Computed values

- CuRh2Mg in P4/mmm: r2SCAN meta-GGA partial DOS of Rh 4d states at E_F per eV and Rh atom 1.02, partial DOS of Cu 3d states at E_F per eV and Cu atom 0.35
- NbTi4S8 in R-3m: r2SCAN meta-GGA partial DOS of Ti 3d states at E_F per eV and Ti atom 1.15, partial DOS of Nb 4d states at E_F per eV and Nb atom 0.71, partial DOS of S 3p states at E_F per eV and S atom 0.10
- Pd6ZnSb in P4/mmm: r2SCAN meta-GGA partial DOS of Pd 4d states at E_F per eV and Pd atom 0.66, partial DOS of Zn 3d states at E_F per eV and Zn atom 0.008, partial DOS of Sb 5s states at E_F per eV and Sb atom 0.028, partial DOS of Sb 5p states at E_F per eV and Sb atom 0.32
- InAg3 in C2/m: r2SCAN meta-GGA partial DOS of Ag 4d states at E_F per eV and Ag atom 0.041, partial DOS of In 5s states at E_F per eV and In atom 0.10, partial DOS of In 5p states at E_F per eV and In atom 0.43
- Rh2RuCoLa8 in P2/m: r2SCAN meta-GGA partial DOS of La 5d states at E_F per eV and La atom 0.82, partial DOS of La 4f states at E_F per eV and La atom 0.077, partial DOS of Co 3d states at E_F per eV and Co atom 0.24, partial DOS of Ru 4d states at E_F per eV and Ru atom 0.14, partial DOS of Rh 4d states at E_F per eV and Rh atom 0.13
- NiSrBa in C2/m: r2SCAN+rVV10 partial DOS of Ba 5d states at E_F per eV and Ba atom 0.77, partial DOS of Sr 4d states at E_F per eV and Sr atom 0.42, partial DOS of Ni 3d states at E_F per eV and Ni atom 0.38
- Ni2SrB2 in Cmcm: r2SCAN meta-GGA partial DOS of Sr 4d states at E_F per eV and Sr atom 0.30, partial DOS of Ni 3d states at E_F per eV and Ni atom 0.42, partial DOS of B 2p states at E_F per eV and B atom 0.22
- Mn2LaSrO6 in I-42m: r2SCAN+U partial DOS of Sr 4d states at E_F per eV and Sr atom 0.003, partial DOS of La 5d states at E_F per eV and La atom 0.006, partial DOS of La 4f states at E_F per eV and La atom 0.002, partial DOS of Mn 3d states at E_F per eV and Mn atom 0.32, partial DOS of O 2p states at E_F per eV and O atom 0.066